Calculated properties

r2SCAN meta-GGA predicts that Ge-site-doped SiGe (F-43m) with 7.3×10²⁰ Be atoms per cm³ (3.12% of that sublattice) (ordered alloy, periodic array of neutral dopants, at the undoped r2SCAN lattice, site symmetry -43m) (remark: not checked against measurements) has a mean nearest-neighbor distance of Be of 2.229 Å, a displacement of Be from the lattice site of 0.00 Å and a mean nearest-neighbor distance of the replaced atom in the undoped host of 2.402 Å.

r²SCAN+rVV10 gives the reaction Si-F + H2S → Si-SH + HF of one molecule with one Si-F bond in fluorine-doped silicate glass (SiOF) with 7 at% F (Si36F8O68 supercell) (at one 1.58 Å bond picked for a low transition state, with the attacked Si bonded to 1 F and 3 O, and the leaving F to 1 Si) (remark: the glass is a bond-switching model) a zero-point correction to the energy of the molecule beside the bond before it reacts (relative to the free gas and the empty glass) of 0.04 eV, a zero-point correction to the transition-state energy (relative to the free gas and the empty glass) of -0.01 eV and a zero-point correction to the reaction energy (from the free gas and the empty glass, with the by-product removed to the gas) of 0.03 eV.

r2SCAN meta-GGA gives In impurity in hexagonal osmium (space group P6_3/mmc, no. 194) (remark: this method missed its lab check on differences between solutes) an equilibrium activation energy of diffusion by vacancies, from its most stable site of 5.82 eV.

binary-encounter-Bethe (BEB) theory on G0W0 levels//ωB97X-D3(BJ) gives gaseous MoO2(acac) (name: (acetylacetonato)dioxomolybdenum) (remark: not checked against measurements) an electron-impact ionization rate coefficient (Maxwellian electrons, kT = 2 eV) of 5.1e-16 m³/s, an electron-impact ionization rate coefficient (Maxwellian electrons, kT = 3 eV) of 4e-15 m³/s, an electron-impact ionization rate coefficient (Maxwellian electrons, kT = 5 eV) of 2.6e-14 m³/s and an electron-impact ionization rate coefficient (Maxwellian electrons, kT = 10 eV) of 1.4e-13 m³/s.

PBEsol on r²SCAN geometries predicts that dissolved Ir in TiSi (space group Pnma) (rich limits set by the pure elements or spontaneous vacancies, ignoring other compounds) (remark: the same calculation in r2SCAN missed its lab check) has an equilibrium activation energy of diffusion by Ti vacancies, from its most stable site (Ti-rich) of 8.66 eV and an equilibrium activation energy of diffusion by Ti vacancies, from its most stable site (Si-rich) of 4.51 eV.

DD-PBE0 on r²SCAN geometries gives a single Sn atom inserted into an amorphous SiCN:H network with 21 at.% H (mean over cells' lowest sites) (remark: not checked against measurements; the glass is a bond-switching model; the guest binds to a flaw of the glass in some cells) a transition level above valence band (+2/0) of 1.85 eV.

r2SCAN meta-GGA gives a Ga atom (bonded to 5 O at 1.88 to 1.97 Å) in amorphous Ga2O3 (defect-free, quenched sample 5) (remark: such values missed their lab check; a learned potential made the glass) a quadrupole coupling C_Q of ⁷¹Ga of 14.3 MHz and a field-gradient asymmetry η of 0.75.

harmonic transition-state theory on optB88-vdW//rev-vdW-DF2 gives the reaction MoBr4* + Si* → MoBr3* + SiBr* on Si-terminated Mo3Si(110) precovered with 17.7 Si per nm² (1.35 nm² cell) (remark: the same calculation in rev-vdW-DF2 missed its lab check on clean surfaces' barriers; the surface itself rearranges; the barrier may be too high, as the path starts above the reactants' lowest state; the search may have missed a lower arrangement of the layer; a lower path, on which other bonds change too, may exist; the barrier may be too low, as DFT didn't follow the whole path; DFT didn't follow the whole path) a log10 of the forward rate constant in s⁻¹ (200 °C, per site at unit coverages) of 1.3, a log10 of the forward rate constant in s⁻¹ (300 °C, per site at unit coverages) of 3.3 and a log10 of the forward rate constant in s⁻¹ (400 °C, per site at unit coverages) of 4.8.

r²SCAN on r²SCAN+rVV10 geometries predicts that a C atom (bonded to 3 H and Al) of intact adsorbed AlMeCl2 on α-cristobalite SiO2(101) with OSiMe3 and OH coverages of 2.4 and 2.4 nm⁻² (coverage 0.61 per nm²) (remark: one of several forms of this termination) has a Bader charge of C (ground state) of -0.73 e, a Bader charge of C (with the core hole, counting its charge) of -1.40 e and an adsorbate's gain of Bader electrons with the core hole (which overstates the charge transfer) of 0.09.

r2SCAN meta-GGA gives Br at the fcc Cu Σ5 (310)[001] symmetric tilt GB (one solute atom per 0.81 nm²) (remark: only its sign was checked against measurements) a Rice-Wang change in the work of separation per solute atom (negative if embrittling) (solute left where the cleavage finds it) of -3.21 eV and a change in the work of separation per area (solute left where the cleavage finds it) of -0.64 J/m².

r²SCAN on HSE06 geometries predicts that a complex of a vanadium-for-Si substitution and a P-for-Si substitution in 4H-carborundum (4H polytype, charge +1, spin 1/2, on the quasi-cubic site of Si and the quasi-cubic site of Si, about C1 symmetry, nucleus: Si with 4 C at 1.87 to 1.89 Å, 3.15 Å from the atom with the most spin) (remark: the isotropic part lacks core polarization) has an isotropic ²⁹Si hyperfine coupling a of -33.2 MHz and an axial ²⁹Si hyperfine coupling b (A∥ = a + 2b) of -1.94 MHz.

HISS predicts that an interstitial O2 molecule in amorphous In-Ga-Zn oxide (In:Ga:Zn = 2:1:2) (at a site beside a void where it rests at charge 0 as a triplet O2 molecule, with O bonded to no metal, and O bonded to no metal) (remark: a learned potential made the glass; not checked against measurements, and a related check on crystals missed; one site in one model; includes a lasting rearrangement of the glass) has a transition level below conduction band (0/-2) of 1.26 eV and a transition level below conduction band (0/-1) of 0.87 eV.

DD-PBE0 on HSE06 geometries predicts that a complex of a Be-for-B substitution and a Be-for-B substitution in cubic boron nitride (space group F-43m, no. 216) (charge -1, spin 1/2, about C2v symmetry) has a net spin on all the B atoms of -0.01 electrons, a net spin on all the Be atoms of 0.05 electrons and a net spin on all the N atoms of 0.96 electrons.

rev-vdW-DF2 predicts that CoH(PF3) adsorbed on Co/Si-terminated CoSi2(110) has a net Bader charge on the adsorbate of -0.37 e, a work function change on adsorption (one adsorbate per 1.21 nm²) of -0.01 eV and a highest harmonic wavenumber of the adsorbate of 1235 cm-1.

r²SCAN + T-matrix and Boltzmann transport predicts that a Ti-for-Mg substitution in rock-salt magnesium monoxide (charge +1, 1 unpaired electron, no free-carrier scattering, 1e20 defects/cm³) (remark: this method missed its lab check on dopants that give free carriers; leaves out scattering by the defect's spin or reorientation) has a lattice thermal conductivity at 300 K (with only the defect's mass change) of 48.3 W/(m K).

ωB97X-D3(BJ) gives the gas-phase silylation Cu(iPr-amd) + SiH2Cl2 → Cu(SiHCl2) + HiPr-amd (HiPr-amd: N,N'-diisopropylacetamidine, iPr-amd: N,N'-diisopropylacetamidinate) a Cu-Si distance (new bond in the first product) of 2.24 Å, a Cu-Si Mayer bond order (new bond in the first product) of 1.05, a Hirshfeld charge on the Cu in the first product of 0.28 e, a H-N distance (new bond in the second product) of 1.01 Å and a H-N Mayer bond order (new bond in the second product) of 0.98.